Calculations on Li2GeF6 (lithium hexafluorogermanate) [P-31m, No. 162] with PBEsol yield a frequency of the lowest Γ-point optical mode (negative values denote imaginary frequencies) of 160.4 cm⁻¹ and a phonon thermal conductivity along the c-axis at 300 K of 3.723 W/(m K).

Calculations on BeZnS2 [Pmn21, No. 31] with SG4 yield a frequency of the lowest Γ-point optical mode (negative values denote imaginary frequencies) of 80.99 cm⁻¹.

With r2SCAN, we obtain for Hg2Mg4SeTe5 [P3m1, No. 156] (+1.6% uniaxial deformation along [11-20]) a frequency of the lowest Γ-point optical mode (negative values denote imaginary frequencies) of 15.80 cm⁻¹.

With optB88-vdW, we obtain for CsLi5Bi2 [P3m1] a frequency of the lowest Γ-point optical mode (negative values denote imaginary frequencies) of 19.10 cm⁻¹.